Computed values

Calculations on a (11-20) slab of rhombohedral SrBaNCl (R3m) (film 11.8 angstroms in thickness) with PET-OMAD-S (machine-learned potential) yield a surface energy of 0.6 J m-2.